DFT results

We ran HSE06 ΔSCF on r2SCAN+rVV10 geometries on an amorphous Si3N4 surface with 4.3 NH2 and 4.3 NH groups per nm² (remark: its lab check passed, but had no case like this; one small patch, and a learned potential made the glass; the surface is metastable, as it has a lower form) and found that its core-level Si 2p3/2 binding energy (interior line, about 5 Å deep, from the vacuum level, calibrated to one measured line) is 105.27 eV and its core-level N 1s binding energy (interior line, about 5 Å deep, from the vacuum level, calibrated to one measured line) is 401.07 eV.
When CH3C(C)(CH3)NH2 on the (111) surface of rhodium is calculated with rev-vdW-DF2 (remark: this method missed its lab check), the formation energy (against CH4(g), NH3(g) and H2(g)) is 2.14 eV.
When an isolated pair of neutral Y and Sn atoms (lowest electronic state found, spin-unrestricted) is calculated with scalar-relativistic r2SCAN, the net number of unpaired spins (2.2 Å apart) is 1.
When CN on Cu(111) (0.9 nm² surface supercell) is calculated with rev-vdW-DF2 (remark: a forced packing, past saturation), the mean formation energy per adsorbate (14.4 per nm², against CH4(g), NH3(g) and H2(g)) is 4.06 eV.
When removal of one neutral iodine atom from GaF2I⁺ in vacuum to leave GaF2⁺ is calculated with ωB97M-V//ωB97X-D3(BJ) (remark: not checked against measurements), the dissociation energy at 0 K is 1.79 eV.
We ran optB88-vdW//rev-vdW-DF2 on Si-terminated CoSi2(111) with an adsorbed Cl atom (remark: the same calculation in rev-vdW-DF2 missed its lab check on binding energies) and found that its harmonic free energy of adsorption at 10 Pa (200 °C) is -2.16 eV, its harmonic free energy of adsorption at 10 Pa (300 °C) is -1.95 eV and its harmonic free energy of adsorption at 10 Pa (400 °C) is -1.74 eV.
When the gas-phase dissociation GeH(OMe)2 → GeH(OMe) + OCH3 is calculated with B2GP-PLYP-D3(BJ)//ωB97X-D3(BJ) (remark: not checked against measurements), the bond dissociation energy at 0 K is 2.20 eV.
When gaseous Li(NEt2) is calculated with PBE0-D3(BJ), the Li-N distance (centre to ligand) is 1.752 Å, the intrinsic atomic orbital charge on the central Li is 0.88 e and the Bader charge on the central Li is 0.90 e.
When the aqueous cleavage of the Ge-H bond of GeH(GeH3)2-H (a cluster model of germanium) by HF with HCl (3 further explicit waters, etchant at 1 mol/L, its parts already together, direct path with no adduct) is calculated with LC-ωPBE-D3(BJ)/SMD//B3LYP-D4 (remark: this method missed its lab check; the change with temperature is unreliable; ωB97M-V's barriers for Ge and SiGe are far above those from measured etch rates), the log10 of the Eyring rate per bond in s⁻¹ (80 °C, 1 mol/L of preassociated etchant) is -7.2.
We ran harmonic transition-state theory on rev-vdW-DF2 on bond cleavage in SiH3SiH2SiH2* yielding SiH3SiH2* and SiH2* on the Sc/Si-terminated (010) facet of ScSi (axes chosen so that c < a < b) (remark: this method missed its lab check on barriers; the program warned about an electronic state) and found that its log10 of the forward rate constant in s⁻¹ (200 °C) is 7.1, its log10 of the forward rate constant in s⁻¹ (300 °C) is 8.1, its log10 of the forward rate constant in s⁻¹ (400 °C) is 8.8 and its log10 of the backward rate constant in s⁻¹ (300 °C, per site at unit coverages) is 3.6.
We ran rev-vdW-DF2 on SiH2CH3* → CH3* + SiH2* on Si-terminated NiSi2(111) and found that its C-Si distance in the transition state (breaking bond) is 2.16 Å, its magnitude of the transition state's imaginary frequency (rigid slab) is 272 cm-1, its net Bader charge on the adsorbate in the transition state is -0.01 e and its zero-point correction to the forward barrier is -0.03 eV.
We ran B2GP-PLYP-D3(BJ)//ωB97X-D3(BJ) on the gas-phase dissociation V(NH2) → V + NH2 (remark: not checked against measurements; a ground state's spin is unsure) and found that its bond dissociation energy at 0 K is 3.24 eV.
When a Cl(N) center in aluminium nitride (charge -1, spin 1/2, about Cs symmetry, nucleus: Cl with 4 Al at 2.10 to 2.36 Å, part of the defect, 2.31 Å from the atom with the most spin) is calculated with DD-PBE0 on HSE06 geometries, the net spin on the atom (in its Voronoi cell) is 0.071 electrons.
When interstitial H in amorphous In2O3 (mean over sites) is calculated with r2SCAN meta-GGA (remark: a learned potential made the glass; not checked against measurements; the RPA puts such levels lower in energy), the transition level below conduction band (+1/-1, counting only the hydride at -1) is -1.55 eV.
We ran ωB97M-V//ωB97X-D3(BJ) on the gas-phase reaction between InCl3 and SiH3 yielding InCl2 and SiH3Cl by abstraction and found that its Eckart tunneling factor at the highest transition state (100 °C) is 1, its Eckart tunneling factor at the highest transition state (200 °C) is 1, its Eckart tunneling factor at the highest transition state (300 °C) is 1 and its Eckart tunneling factor at the highest transition state (400 °C) is 1.
When an isolated pair of neutral Ti and Bi atoms (lowest electronic state found, relative to the separate atoms) is calculated with scalar-relativistic MP2 (remark: not checked against measurements; lacks spin-orbit coupling, which matters here), the interaction energy (1.1 Å apart) is 134.3 eV, the interaction energy (1.2 Å apart) is 90.93 eV, the interaction energy (1.3 Å apart) is 60.83 eV, the interaction energy (1.4 Å apart) is 40.68 eV, the interaction energy (1.5 Å apart) is 27.34 eV and the interaction energy (1.6 Å apart) is 18.25 eV.
We ran r2SCAN with HSE06 band edges on a Co(i) center in Al7InN8 in Cm (ordered alloy, elemental reference states for all atomic chemical potentials) (remark: a lower state may be missing; not checked against measurements) and found that its formation energy with Fermi level in mid gap is 4.15 eV and its most stable charge with Fermi level in mid gap is 1 e.
We ran B3LYP-D4/C-PCM on the second transition state in the aqueous cleavage of the Si-O bond of Si(OSiH3)2F-OSiH3 (a cluster model of SiO2) by F⁻ with NH4⁺ (3 further explicit waters, etchant at 1 mol/L, its parts already together, associative path; at this point: Si-O forms) and found that its Si-O distance (bond to the leaving group) is 1.720 Å, its magnitude of the imaginary frequency is 61 cm-1, its Si-O distance (forming bond) is 2.943 Å and its angle between the forming bond and the bond to the leaving group is 89 degrees.
When CF3 on amorphous SiO2 with 4.1 OH/nm² (not dissociated, surface concentration 0.69E14 cm-2) is calculated with r2SCAN+rVV10 (remark: one small patch, and a learned potential made the glass; the surface is metastable, as it has a lower form; at best metastable, as a reacted form is lower in r2SCAN+rVV10), the net Bader charge on the adsorbate is -0.02 e, the vacuum level shift on adsorption is -0.02 eV and the magnitude of the adsorbate's Hirshfeld spin moment is 0.97 μB.
We ran rev-vdW-DF2 on the reaction CCC* → C2* + C* on Ni/Si-terminated NiSi(111) (remark: a much lower path may exist) and found that its C-C distance in the transition state (breaking bond) is 2.12 Å, its magnitude of the transition state's imaginary frequency (rigid slab) is 367 cm-1, its net Bader charge on the adsorbate in the transition state is -3.46 e and its zero-point correction to the forward barrier is -0.07 eV.
When the reaction Ru(tmm)(CO)3 → Ru(tmm)(CO)2* + CO (Ru(tmm)(CO)3 = tricarbonyl(trimethylenemethane)ruthenium) at a full inhibitor layer of trimethoxy(propyl)silane (bound by Si(nPr)(OMe)3 + H* → SiC5H13O2* + CH4O; 2.3 per nm²) on hydroxylated monoclinic ZrO2(-111), with 4.5 bridging OH per nm² (1.33 nm² cell, gas at 10 Pa) is calculated with transition-state theory on r2SCAN+rVV10 (remark: not checked against measurements; from a constrained structure, not a true saddle; the final products' energy is unknown; with estimated vibrations), the log10 of the net rate per site in s⁻¹, ignoring competing reactions (150 °C) is -61.0, the log10 of the net rate per site in s⁻¹, ignoring competing reactions (250 °C) is -49.5 and the log10 of the net rate per site in s⁻¹, ignoring competing reactions (350 °C) is -41.7.
When the reaction MoOF4 → MoOF3* + F* at a full inhibitor layer of aniline (bound by aniline → C6H6N* + ½ H2; 2.6 per nm²) on clean Mo(110) (1.54 nm² periodic slab, gas held at 10 Pa) is calculated with transition-state theory on rev-vdW-DF2//r2SCAN+rVV10 (remark: not checked against measurements; each molecule is taken to wait as the bound ion; its electronic state is in doubt; the adsorbed precursor is ionized, so this holds only at about one per cell; the inhibitors move aside, over an unknown barrier; the top may be a constrained point on the way into the layer; with estimated vibrations), the Arrhenius activation energy of the reaction from the adsorbed state (400 °C) is 1.35 eV, the log10 of the rate constant of the reaction from the adsorbed state in s⁻¹ (400 °C) is 1.8 and the log10 of the forward rate per site in s⁻¹, ignoring the reverse reaction (400 °C) is -0.1.
We ran LAK on r2SCAN geometries on an O atom (bonded to 1 In and 2 Zn; 3.89 Å from the defect) at interstitial H (charge -1; as H on metal; nearest metals Ga at 1.6 Å, Zn at 2.4 Å, Ga at 3.3 Å, Zn at 3.4 Å and Zn at 3.5 Å) in a-InGaZnO4 at a low density of 4.75 g/cm³ (remark: such values missed their lab check; a learned potential made the glass; usually not the lowest form at this charge) and found that its quadrupole coupling C_Q of ¹⁷O is 4.02 MHz.
When the gas-phase reaction TaBr5 + H2 → TaHBr4 + HBr is calculated with CCSD(T)//PBE0-D3(BJ) (remark: not checked against measurements), the activation enthalpy at 298 K (one step, from separated reactants) is 109.4 kJ/mol.
We ran harmonic transition-state theory on RPBE//rev-vdW-DF2 on the surface dissociation step N(CH3)2* + * → CH3NCH2* + H* on Al/Ni-terminated NiAl(110) and found that its log10 of the forward rate constant in s⁻¹ (200 °C) is 3.4, its log10 of the forward rate constant in s⁻¹ (300 °C) is 5.0, its log10 of the forward rate constant in s⁻¹ (400 °C) is 6.2 and its log10 of the backward rate constant in s⁻¹ (300 °C, per site at unit coverages) is 7.5.
When the fourth intermediate in the aqueous cleavage of the Si-N bond of Si(NH2)3-NHSiH3 (a cluster model of silicon nitride) by acid hydrolysis with H3O⁺ (3 further explicit waters, etchant at 1 mol/L, associative path; at this point: adduct) is calculated with B3LYP-D4/C-PCM, the Si-N distance (bond to the leaving group) is 1.784 Å.
We ran rev-vdW-DF2//r2SCAN+rVV10 on H2O on GaAs(110) with full OH coverage of the top Ga atoms and full H coverage of the top As atoms (one per atom) (not dissociated, surface concentration 0.74E14 cm-2) (remark: not checked against measurements; the surface is metastable, as it has a lower form; at best metastable, as a reacted form is lower in r2SCAN+rVV10) and found that its adsorption energy (negative if bound) is -0.66 eV.
We ran RPBE on rescaled rev-vdW-DF2 geometries on substitutional O at the Si site 4.2 Å below the Ru/Si-terminated CsCl-type RuSi(110) surface (off-site relaxation of O) (remark: the same calculation in rev-vdW-DF2 missed its lab check on pure metals) and found that its substitution energy (O taken from gaseous H2O minus H2, Si returned to solid Si) is 3.85 eV.
When O-vacancy defect in an a-Ga-Zn-O film composition of Ga:Zn = 2:1 (atomic) (number of atoms: 168, sample index: 3) is calculated with r2SCAN + transition-state theory (remark: a learned potential made the glass; not checked against measurements), the log10 of the defect's diffusivity in cm²/s (at 100 °C, Fermi level at the conduction band minimum, with trapping at charge 0) is -24.4, the log10 of the defect's diffusivity in cm²/s (at 200 °C, Fermi level at the conduction band minimum, with trapping at charge 0) is -19.4, the log10 of the defect's diffusivity in cm²/s (at 300 °C, Fermi level at the conduction band minimum, with trapping at charge 0) is -16.1 and the log10 of the defect's diffusivity in cm²/s (at 400 °C, Fermi level at the conduction band minimum, with trapping at charge 0) is -13.8.
When the reaction Ir(EtCp)(cod)(g) + 9/2 H2(g) → Ir(s) + 15/2 C2H4(g) (cod: 1,5-cyclooctadiene) is calculated with optB88-vdW//rev-vdW-DF2 (remark: this method missed its lab check, putting depositions too far uphill), the electronic reaction energy is 1.99 eV, the reaction free energy with each gas at 1 bar (200 °C) is -0.36 eV, the reaction free energy with each gas at 1 bar (300 °C) is -0.92 eV and the reaction free energy with each gas at 1 bar (400 °C) is -1.45 eV.
We ran DFT (PBEsol) on (0001) cleavage through a layer of substitutional Ge on Co sites in cobalt metal in P63/mmc (Ge at the cleaved surface after relaxation, Ge areal density 4.78 nm⁻², i.e. 1 per 4 in-plane primitive cells, uncharged cell, interlayer spacing 1.98 Å at the cut) and found that its Bader charge of Ge is -0.01 e, its shortest Ge-Co distance is 2.47 Å, its height of Ge above the outermost host atom is 0.25 Å and its magnetic moment of Ge is 0.07 μB.
We ran harmonic transition-state theory on r2SCAN+rVV10//rev-vdW-DF2 on the reaction AlH3Cl* → AlH2Cl* + H* on W(110) (remark: the same calculation in rev-vdW-DF2 missed its lab check on barriers) and found that its log10 of the forward rate constant in s⁻¹ (200 °C) is 13.0, its log10 of the forward rate constant in s⁻¹ (300 °C) is 13.0, its log10 of the forward rate constant in s⁻¹ (400 °C) is 13.0 and its log10 of the backward rate constant in s⁻¹ (300 °C, per site at unit coverages) is 10.0.